compound; space group; case; theory; remark; result
BAs (F-43m) with Ge on 1.56% of the B sites (5.7×10²⁰ cm⁻³); -; periodic array of neutral dopants, at the undoped r2SCAN lattice, no spin-orbit coupling; HSE06 on r2SCAN geometries; not checked against measurements; M_rms·V_cell for dopant scattering of electrons (q = 0.66 Å⁻¹, states 0.01 eV from E_c) 10 eV Å³
(101)-oriented α-cristobalite SiO2 with a single-silanol surface concentration of 4.9 × 10¹⁴ cm⁻²; -; Zr atom (bonded to 4 O, and to O of the surface) of intact adsorbed Zr(OiPr)4, adsorption density 0.61 nm⁻²; r2SCAN on r2SCAN+rVV10 geometries; at best metastable, as a reacted form is lower; "ground-state partial charge on Zr from Bader analysis 2.60 e; QTAIM charge of Zr in the presence of the core hole, including the hole's charge 2.63 e; screening electrons gained by the adsorbate with the core hole (Bader count, which overstates charge transfer) 0.10"
reaction Rh(EtCp)(cod)* → Rh(EtCp)* + cod* on Rh(211) precovered with 7.9 NH per nm²; -; 1.78 nm² cell, cod: 1,5-cyclooctadiene; rev-vdW-DF2; "this method missed its lab check on clean surfaces' barriers; DFT didn't follow the whole path"; "activation energy from the adsorbed reactant 1.83 eV; transition-state energy relative to the gas-phase reactant 0.86 eV"
amorphous GaZnO_x (Ga/Zn = 1/1); -; "O atom (bonded to 2 Ga and 1 Zn; 2.92 Å from the defect) at an O vacancy (charge 0; the missing O was bonded to 3 Ga; nearest metals Ga at 1.6 Å, Ga at 1.7 Å, Ga at 2.4 Å, Zn at 3.0 Å and Zn at 3.4 Å)"; HSE06 on r2SCAN geometries; "such values missed their lab check; a learned potential made the glass; the sign means little, as η is near 1"; ¹⁷O NMR quadrupolar coupling parameter C_Q -5.35 MHz
aqueous Ga(OH)2(H2O)-NHGa(OH)2(H2O) + HF2⁻ reaction (Ga–N cleavage, GaN cluster model); -; 3 additional explicit water molecules, 1 M etchant, pathway in which the metal first binds the incoming group; r2SCAN-D4/SMD//B3LYP-D4; "this method missed its lab check; the change with temperature is unreliable; the metal has fewer neighbors than in many solids, so may react far more easily than its film; the metal may hold too few waters; ωB97M-V's barriers on metals are below measured ones; forms with a further bridge, which can be much lower, were left out"; lg(k/s⁻¹) per bond from Eyring theory at 80 °C and c(etchant) = 1 mol/L 4.5
amorphous GaZnO_x (Ga/Zn = 5/1); -; "O atom (bonded to 2 Ga and 1 Zn; 2.66 Å from the defect) at an O vacancy holding one H (charge -1; as H on metal; the missing O was bonded to 2 Ga and 1 Zn; nearest metals Ga at 1.6 Å, Ga at 1.6 Å, Zn at 2.3 Å, Ga at 2.9 Å and Ga at 3.1 Å)"; LAK on r2SCAN geometries; "such values missed their lab check; a learned potential made the glass; metals trap two of the electrons"; ¹⁷O NMR quadrupolar coupling parameter C_Q 5.26 MHz
reaction Al(CH3CH(CH2)CH3)3Cl* + Co(tmeda)Cl* → Co(CH3CH(CH2)CH3)(tmeda)Cl* + Al(CH3CH(CH2)CH3)2Cl* on Al/Co-terminated CoAl(110); -; tmeda: tetramethylethylenediamine; harmonic transition-state theory on RPBE//rev-vdW-DF2; only an estimate, as no saddle converged; "log10 of the forward rate constant in s⁻¹ at 200 °C, per site at unit coverages -10.1; log10 of the forward rate constant in s⁻¹ at 300 °C, per site at unit coverages -6.2; log10 of the forward rate constant in s⁻¹ at 400 °C, per site at unit coverages -3.4"
adsorbate-free monoclinic HfO2(001) surface; -; ordered monolayer of the phosphonic acid C11H23O3P (R-PO(OH)2 → RPO3H* + H*, R = undec-10-enyl, H* on a surface anion); rev-vdW-DF2; "not checked against measurements; the surface may rebuild to a lower form; a small difference, which magnifies errors; at one density or more, includes a rearrangement of the surface; at one density or more, protons moved, so the layer isn't quite the equation's product"; incremental reaction energy per added molecule (2.53 → 3.79 nm⁻², negative if exothermic) -3.7 eV
reaction HfCp2* + H* → Hf(Cp)* + CpH* on Hf/N-terminated HfN(100); -; -; harmonic transition-state theory on optB88-vdW//rev-vdW-DF2; "the same calculation in rev-vdW-DF2 missed its lab check on barriers; only an estimate, as no saddle converged"; "log10 of the forward rate constant in s⁻¹ at 200 °C, per site at unit coverages -15.6; log10 of the forward rate constant in s⁻¹ at 300 °C, per site at unit coverages -10.5; log10 of the forward rate constant in s⁻¹ at 400 °C, per site at unit coverages -6.9; log10 k_b (s⁻¹ per site, unit coverages) at 300 °C -2.7"
In-Ga-Zn oxide (amorphous, 1:2:1 metal atomic ratio); -; "Zn atom (bonded to 4 O; to 5 O without the defect; 3.19 Å from the defect) at an O vacancy holding one H (charge +1; as H on metal; the missing O was bonded to 1 In and 2 Ga; nearest metals Ga at 1.6 Å, Ga at 2.8 Å, In at 2.8 Å, In at 2.9 Å and Zn at 3.2 Å)"; HSE06 on r2SCAN geometries; "such values missed their lab check; a learned potential made the glass"; ⁶⁷Zn quadrupolar coupling constant C_Q 18.0 MHz
amorphous InGaO_x (In/Ga = 1/1); -; "Ga atom (neighbours O at 1.88, 1.90, 1.91 and 2.03 Å; H at 1.67 Å; nearest metal In at 2.94 Å; 1.67 Å from the defect) at an O vacancy with one H 2.1 Å away (charge -1; as H on metal; the missing O was bonded to 1 In and 2 Ga; the metals nearest to the vacant site are Ga at 1.4 Å, In at 1.7 Å, Ga at 2.5 Å, Ga at 3.4 Å and Ga at 3.4 Å)"; HSE06 ΔSCF on r2SCAN geometries; "not checked against measurements; a learned potential made the glass; the structure isn't a minimum in HSE06; metals trap two of the electrons, and in HSE06 such forms are almost never as stable as charge +1; without the cell's charged background, about 0.2 eV higher per unit of positive charge"; ΔBE(Ga 2p) relative to the Ga mean in the defect-free film -0.64 eV
amorphous ZrO2; -; reaction Zr-O + H2S → Zr-SH + H-O of one molecule with one Zr-O bond, at one 2.23 Å bond picked for a low transition state, with the attacked Zr bonded to 6 O, and the leaving O to 4 Zr at angles of 96°, 100° and 121° to the bond; r2SCAN+rVV10; "not checked against measurements; a learned potential made the glass; other bonds change too; the search is unsure in glasses with a metal"; energy of the unreacted molecule adjacent to the bond vs. the isolated molecule and guest-free glass 0.82 eV
HfZrO4; Pc; N on O's site next to N on O's site, polar orthorhombic phase, Hf and Zr in alternate (001) planes, charge +3, spin 1/2, on the O site with 2 Hf and 1 Zr at a mean 2.11 Å and the O site with 2 Hf and 2 Zr at a mean 2.19 Å, about C1 symmetry, nucleus: Hf with 6 O at 1.96 to 2.35 Å and 2 N at 2.21 to 2.70 Å, 2.7 Å from the atom with the most spin; PBEsol on HSE06 geometries; -; net spin within the atom's Voronoi cell 0.034 electrons
MgO; Fm-3m; C on O's site next to a vacancy of O, in the lowest form on its migration path; HSE06; "a rival form or path lies close; not checked against measurements"; "relaxation volume of the defect with charge -2, electron chemical potential at the VBM 17.6 Å3; relaxation volume in charge state -2 with the Fermi level at the conduction band minimum -3.1 Å3"
amorphous InGaO_x (In/Ga = 3/1); -; "In atom (bonded to 5 O and 1 H; to 6 O without the defect; 2.26 Å from the defect) at an O vacancy holding one H (charge +1; as H on metal; the missing O was bonded to 4 In; nearest metals In at 1.9 Å, In at 2.3 Å, In at 2.6 Å, In at 2.8 Å and In at 3.3 Å)"; LAK on r2SCAN geometries; "such values missed their lab check, which had only other elements; a learned potential made the glass; the sign means little, as η is near 1"; ¹¹⁵In nuclear quadrupole coupling constant (C_Q) -268 MHz
potassium interstitial in amorphous Ta2N; -; inserted into the largest voids, then relaxed, average over sites; r²SCAN; "this method missed its lab check; a learned potential made the glass; an estimate, as the glass settled further at some sites; single hops understate the barrier to diffusion"; solution energy at the saddle point of the lowest-barrier hop, relative to bulk K 6.33 eV
Al(CH3CH(CH2)CH3)2(EtCp)* → Al(CH3CH(CH2)CH3)2* + (EtCp)* step on Al-terminated Ni2Al3(10-11); -; -; harmonic transition-state theory on rev-vdW-DF2; "this method missed its lab check on barriers; an adsorbate's ring lies on the surface, and has nearly left its metal"; "log10 of the forward rate constant in s⁻¹ at 200 °C 10.9; log10 of the forward rate constant in s⁻¹ at 300 °C 11.2; log10 of the forward rate constant in s⁻¹ at 400 °C 11.5"
otherwise H-covered GaN(0001); -; "reaction N2H4(g) + CH3* → N2H3* + CH4(g) (exchange with a surface group; the molecule's H atom bonds to the surface group's C atom, and the rest of the molecule stays on the surface) at a surface Ga atom, H on three top atoms in four, a neighbouring Ga bears H, 1.05 nm² cell"; r2SCAN+rVV10; not checked against measurements; "activation barrier relative to the adsorbed state 1.47 eV; ΔE_TS with reactants at infinite separation as reference -0.87 eV; backward barrier from the adsorbed products 1.05 eV"
pristine (110) surface of rutile SnO2; -; ordered monolayer of the alcohol C4H10O (R-OH → RO* + H*, R = butyl, H* on a surface anion); rev-vdW-DF2; "not checked against measurements; sensitive to the slab's thickness; a small difference, which magnifies errors; at one density or more, protons moved, so the layer isn't quite the equation's product"; incremental reaction energy per added molecule (3.11 → 4.66 nm⁻², negative if exothermic) -1.1 eV
gas-phase reaction In(CH3O)Cl2 + CH3OH → In(CH3O)2Cl + HCl; -; -; CCSD(T)//ωB97X-D3(BJ); -; enthalpy change of the reaction at 298 K 79.3 kJ mol⁻¹
reaction Al(CH3)2Cl* → Al(CH3)Cl* + CH3* on Al-terminated γ-TiAl(110) precovered with 6.6 I per nm²; -; lateral cell area: 1.37 nm²; harmonic transition-state theory on rev-vdW-DF2; "this method missed its lab check on clean surfaces' barriers; the saddle has no imaginary mode on a rigid slab; the surface itself rearranges; the layer rearranges into a higher form than its reference, and a lower one may exist; may include a further rebuilding of the surface; may be too fast, as any rise to the separated fragments isn't counted"; base-10 logarithm of the reaction probability per incident gas molecule at 300 °C, if not blocked by the layer -17.4
Si(100)-2×1 surface saturated with H–Si–Si–OH dimers, all oriented the same way within a row; -; "surface Si atom (bonded to 3 Si, and to Si of the adsorbate; 1.5 Å below the adsorbate-free surface's top heavy atom) beside reacted SiCl2 (turned into Cl2HOSi (with OH from the slab, on Si)), adsorption density 0.85 nm⁻²"; r2SCAN ΔSCF on r2SCAN+rVV10 geometries; "its lab check passed, but had no case like this; the surface is metastable, as it has a lower form; other products may be lower"; "Si 2p3/2 BE (vs. E_vac of the adsorbate-free surface, one-point calibration to experiment) 103.73 eV; binding energy offset of the silicon 2p3/2 photoemission peak from the substrate's own peak 0.16 eV; initial-state Si 2p3/2 chemical shift referenced to the substrate signal 0.04 eV; Si 2p3/2 final-state shift vs. the substrate line 0.12 eV"
antipolar Pbca phase of ZrO2 with 6.25% Sn substitution on the cation sublattice; -; polar-phase (001) in-plane lattice, ε_∥ = 0%, this phase in its lowest-energy epitaxial orientation, single quasirandom Zr30Sn2O64 supercell; PBEsol; not checked against measurements; calculated energy band gap (counting any defect levels) 3.6 eV
bixbyite yttria; -; F(O)–Al(Y) center, lowest-energy structure taken separately for each charge; r²SCAN; not checked against measurements; Ω_rel at q = 0 -10.4 Å3